First-principles data

amorphous Al2O3 with 7.2 OH per nm², tetrakis(tert-butoxo)hafnium adsorbed, 2.22 nm² cell
functional: transition-state theory on r2SCAN+rVV10
remark: not checked against measurements; includes a surface proton's move; one patch of a glass that a learned potential made; the slab has a lower form
Arrhenius activation energy of molecular desorption (250 °C): 2.13 eV
log10 of the prefactor of molecular desorption in s⁻¹ (250 °C): 24.9
log10 of the rate constant of molecular desorption in s⁻¹ (150 °C): -0.4
log10 of the rate constant of molecular desorption in s⁻¹ (250 °C): 4.4
log10 of the rate constant of molecular desorption in s⁻¹ (350 °C): 7.7
log10 of the rate constant of molecular desorption in s⁻¹ (450 °C): 10.1

bare tungsten(110), tetrakis(dimethylamido)hafnium adsorbed on a full inhibitor layer of C6H6 (bound by C6H6 → C6H5* + ½ H2; 2.7 per nm²), less one molecule per cell,, 1.48 nm² of surface per supercell
functional: transition-state theory on optB88-vdW//r2SCAN+rVV10
remark: not checked against measurements; with estimated vibrations
Arrhenius activation energy of molecular desorption (250 °C): 1.17 eV
log10 of the rate constant of molecular desorption in s⁻¹ (150 °C): 9.7
log10 of the rate constant of molecular desorption in s⁻¹ (250 °C): 12.4